At the HSE06 hybrid DFT level, SnMg2SrSi(100) (I4mm) (slab thickness = 6.9 Å) shows a calculated band gap of 0.00 eV.